| compound | space group | case | functional | remark | net magnetic moment μ [μB/atom] |
|---|---|---|---|---|---|
| (100)-oriented Fe₂Pd₈Al surface | C2/m, #12 | 19.8 Å film | DFT-PBEsol | - | 0.73 |
| BaV2F6 | P-31m | (11-20) surface, 5.5 Å film | HISS | not the ground state | 0.67 |
| (100)-oriented In₂MnTeO₈ surface | Cmmm, #65 | 9.9 Å film | HISS | - | 0.14 |
| CoNiCu₂ | P3m1, #156 | - | hybrid DFT (HSE06) | - | 0.67 |
| Fe5PtPdNi3 | P4mm | (110) surface, 3.7 Å film | PBEsol+SOC | - | 1.78 |
| CrAl4 | I4/m | (101) surface, 12.1 Å film | hybrid DFT (HSE06) | - | 0.55 |
| Ti3Cu2In3 | P-62m | - | DFT-PBEsol | - | 0.01 |
| (112̄0)-oriented Rh₃NiGa₂ surface | P3̄m1, #164 | 6.3 Å film | hybrid DFT (HSE06) | - | 0.32 |
| SrVZnF6 | P312 | (11-20) surface, 8.1 Å film | DFT-PBEsol | - | 0.33 |
| (001)-oriented InMnI₃ surface | C2/m, #12 | 10.6 Å film | HSE12 | not the ground state | 1.00 |
| (111)-oriented RhNi₃ surface | Pm3̄m, #221 | 8.2 Å film | hybrid DFT (HSE06) | doubtful: the run may have ended in a false, metastable or unconverged electronic or spin state | 0.99 |
| Ga2V2O7 | C2/m | (010) surface, 4.3 Å film | DFT (r2SCAN) | - | 0.18 |
| Fe4Pt4Ni | I4/mmm | - | OFR2 | - | 1.51 |
| Co8FeRu5Ni2 | I-42m | - | HSE12s | - | 1.76 |
| (0001)-oriented VSn₂ surface | P6₂22, #180 | 7.3 Å film | DFT (r2SCAN) | - | 0.95 |
| (001)-oriented FePd₅Cu₆ surface | Immm, #71 | 11.5 Å film | DFT-PBEsol | - | 0.33 |
| (101)-oriented Rb₂VCl₄Br₂ surface | I4/mmm, #139 | 11.5 Å film | DFT (r2SCAN) | - | 0.11 |
| RuCo2Rh6 | Immm | - | TM | - | 0.23 |
| MnPt4Fe5 | P4/m | - | DFT (LDA) | - | 1.85 |
| (110)-oriented NiTaO₄ surface | I4₁md, #109 | 11.6 Å film | DFT (r2SCAN) | - | 0.17 |
| (112̄0)-oriented FeCo₃Ni₂ surface | P3m1, #156 | 4.9 Å film | DFT-PBEsol | - | 1.54 |
| molybdenum dioxide | Fm3̄m, #225 | - | r2SCAN+SOC | - | 0.67 |
| CoNi3Cu2 | P4mm | (110) surface, 3.5 Å film | hybrid DFT (HSE06) | doubtful: the cells may be in different spin or electronic states, so their differences needn't come from the stated change | 0.81 |
| (100)-oriented Sc₂MnGe₂ surface | P4/mbm, #127 | 6.5 Å film | hybrid DFT (HSE06) | not the ground state | 0.95 |
| Mg₂NiS₂O₂ | Cmmm, #65 | - | PBEsol+SOC | - | 0.09 |
| (110)-oriented SrV₃O₈ surface | C2/m, #12 | 4.7 Å film | DFT-PBEsol | - | 0.08 |
| (110)-oriented Y₂V₂O₇ surface | C2/m, #12 | 16.0 Å film | DFT (r2SCAN) | - | 0.18 |
| orthorhombic terbium cobaltite | - | - | DFT (r2SCAN) | - | 1.27 |
| Sc₂Ni₂Zn | - | (010)-oriented film, about 8 Å thick (on the ordered crystal's own axes), with Pt for the outermost Ni | DFT-PBEsol | - | 0.00 |
| (100)-oriented MnPt₇Si₂ surface | I4/mmm, #139 | 5.9 Å film | r2SCAN+rVV10 | not the ground state | 0.48 |
| Ce2InGe2 | P4/mbm | - | DFT-PBEsol | - | 0.26 |
| (101)-oriented Ti₄NbCo₅ surface | P4/mmm, #123 | 11.4 Å film | DFT (r2SCAN) | - | 0.55 |